First-principles data

| compound | symmetry | system | theory | remark | result |
|---|---|---|---|---|---|
| Sn6Se3S2 | C2/m | - | hybrid DFT (HSE06) | - | calculated band gap 0.0 eV |
| Mn2SiW | P4/mmm, no. 123 | Al-on-Si substitution, 1-in-8 replacement | SCAN+rVV10 | doubtful | total spin magnetic moment of the cell 0.964 μ_B |